DFT results

We ran PBEsol on HSE06 geometries on a substitutional Au dopant in cubic diamond (carbon) (charge +1, spin 1, about C3v symmetry, nucleus: C with 3 C at 1.50 Å and 1 Au at 1.90 Å, 1.9 Å from the atom with the most spin) and found that its isotropic ¹³C hyperfine coupling a is -2.02 MHz, its axial ¹³C hyperfine coupling b (A∥ = a + 2b) is -0.42 MHz and its net spin on the atom (in its Voronoi cell) is 0.014 electrons. We ran HSE on a Ti atom occupying a Hf lattice site next to a Zr atom occupying a Hf lattice site in polar orthorhombic hafnium(IV) oxide in Pca2₁ (charge -1, spin 1/2, about C1 symmetry, nucleus: Hf with 7 O at 2.05 to 2.29 Å, 3.37 Å from the atom with the most spin) (remark: hardly checked against measurements for such a metal; the electron may be partly the host's own; the isotropic part lacks core polarization) and found that its isotropic ¹⁷⁷Hf hyperfine coupling a is 7.23 MHz and its axial ¹⁷⁷Hf hyperfine coupling b (A∥ = a + 2b) is -0.20 MHz. When the transition state of the gas-phase protolysis MoCl3F + HF → MoCl2F2 + HCl (triplet path) is calculated with ωB97X-D3(BJ), the magnitude of the imaginary frequency is 109 cm-1, the total Hirshfeld charge on the first reactant's atoms is -0.06 e and the net spin population on the first reactant's atoms is 1.98. When a surface O atom (bonded to 3 Zr, and to Zr of the adsorbate; 1.0 Å below the adsorbate-free surface's top heavy atom; one of 2 alike) beside the adsorbed product of the step O-H* + O-Zr(NMe2)3* → (O)2Zr(NMe2)2* + HNMe2 (earlier: Zr(NMe2)4 binds at O-H and loses NMe2 as HNMe2) on OH-terminated m-ZrO₂(-111) (4.5 bridging OH nm⁻²) (at a coverage of 0.75/nm²) is calculated with PBEsol ΔSCF on r²SCAN+rVV10 geometries (remark: its lab check passed, but had no case like this; the product may have lower forms), the core-level O 1s binding energy (from the vacuum level of the adsorbate-free surface, calibrated to one measured line) is 534.44 eV and the core-level O 1s binding-energy shift (relative to the substrate's own line) is -0.39 eV. When one Y atom on a free-standing 1H-MoSe₂ sheet with an O impurity on one Se site of the upper surface is calculated with HSE06+rVV10 on r²SCAN+rVV10 geometries (remark: not checked against measurements; from below, a trap on the path costs more to leave; assumes that the spin changes freely), the barrier to pass through the sheet from where it lands (from above) is 2.54 eV and the barrier to pass through the sheet from where it lands (from below) is 1.09 eV. We ran rev-vdW-DF2 on an ordered monolayer of the thiol C10H5F17S (R-SH → RS* + H*, R = 1H,1H,2H,2H-perfluorodecyl, H* on a surface anion) on unmodified MgO (100) surface (grafting density 3.79 molecules/nm², 2 per simulation cell) (remark: this kind of calculation missed its lab check; such changes were mostly too negative; protons moved, so the layer isn't quite the equation's product) and found that its change in work function on coating (the step in the vacuum level, with no band bending) is 2.07 eV. When Mg on Al's site next to N on O's site in rhombohedral LaAlO3 in R-3c (charge +2) is calculated with r²SCAN (remark: such values missed their lab check), the initial-state O 1s binding-energy shift from the perfect crystal (one atom 3.1 Å from the defect's centre) is 0.75 eV, the initial-state O 1s binding-energy shift from the perfect crystal (one atom 3.2 Å from the defect's centre) is 0.62 eV, the initial-state O 1s binding-energy shift from the perfect crystal (one atom 3.4 Å from the defect's centre) is 0.13 eV, the initial-state O 1s binding-energy shift from the perfect crystal (one atom 3.6 Å from the defect's centre) is -0.05 eV, the initial-state O 1s binding-energy shift from the perfect crystal (one atom 4.2 Å from the defect's centre) is 0.72 eV and the initial-state O 1s binding-energy shift from the perfect crystal (one atom 4.7 Å from the defect's centre) is 0.42 eV. When the gas-phase ligand exchange Cu(dmap)2 + AlCl3 → Cu(dmap)Cl + Al(dmap)Cl2 (dmap: 1-dimethylamino-2-propoxide) is calculated with ωB97M-V//ωB97X-D3(BJ) (remark: not checked against measurements), the activation enthalpy at 298 K (from separated reactants, doublet path) is -119.0 kJ/mol. When an In atom (bonded to 6 O; 2.76 Å from the defect) at an O vacancy (charge +2; the missing O was bonded to 4 In; nearest metals In at 2.5 Å, In at 2.6 Å, In at 2.7 Å, In at 2.8 Å and Ga at 2.9 Å) in a-InGaO (In:Ga = 3:1) is calculated with r²SCAN (remark: such values missed their lab check, which had only other elements; a learned potential made the glass; the sign means little, as η is near 1), the quadrupole coupling C_Q of ¹¹⁵In is 271 MHz and the field-gradient asymmetry η is 0.97. We ran HSE on a N atom occupying an O lattice site next to a Na atom occupying a Zn lattice site in wurtzite zinc monoxide in P6₃mc (minimum-energy configuration at every charge state) (remark: not checked against measurements) and found that its relaxation volume (charge +2, Fermi level at the valence band top) is 26.1 Å³, its relaxation volume (charge +2, Fermi level at the conduction band bottom) is 31.3 Å³, its slope of the formation energy with tensile biaxial strain in the (001) plane (charge +2, Fermi level at the valence band top) is -287 meV/%, its slope of the formation energy with tensile strain under uniaxial stress along [100] (charge +2, Fermi level at the valence band top, minimum over orientations) is -109 meV/% and its slope of the formation energy with tensile strain under uniaxial stress along [100] (charge +2, Fermi level at the valence band top, maximum over orientations) is -57 meV/%. We ran rev-vdW-DF2 on r²SCAN+rVV10 geometries on the reaction Ge-S + NH3 → Ge-NH2 + H-S of one molecule with one Ge-S bond in vitreous GeS₂ (averaged over 3 representative bonds) (remark: the same calculation in r2SCAN+rVV10 missed its lab check on reaction energies; a learned potential made the glass) and found that its reaction energy (from the free gas and the empty glass, negative if favourable) is 0.62 eV. When an O atom (bonded to 1 Ga and 3 Zn; 3.09 Å from the defect) at interstitial H (charge -1; as H on metal; nearest metals Zn at 1.6 Å, Zn at 1.6 Å, Ga at 3.0 Å, Zn at 3.5 Å and Zn at 3.6 Å) in a-GaZnO (Ga:Zn = 1:2) is calculated with LAK on r²SCAN geometries (remark: such values missed their lab check; a learned potential made the glass; usually not the lowest form at this charge; includes a lasting rearrangement of the glass), the quadrupole coupling C_Q of ¹⁷O is -2.47 MHz.